First-principles data

| Compound | Symmetry | Case | Theory | Remark | Result |
|---|---|---|---|---|---|
| hexagonal TaN | P-62m, hexagonal | Co_Ta center, the lowest of the inequivalent sites | optB86b-vdW on r²SCAN geometries | not checked against measurements; may not be converged with the cell's size | solution energy (against bulk Co and bulk Ta) 3.08 eV |
| orthorhombic Mo2C | Pbcn, orthorhombic | Ag_Mo center | optB86b-vdW on r²SCAN geometries | not checked against measurements | solution energy (against bulk Ag and bulk Mo) 2.82 eV |